First-principles data

Calculations on CsZn₄BiAs₂ in P4/mmm, no. 123 with r2SCAN meta-GGA yield a N(E) within ~0.2 eV of E_F of 0.070 states/eV per atom.
With rSCAN, we obtain for HfRu₂In in P4/mmm, no. 123 a heat of formation of -0.51 eV/atom.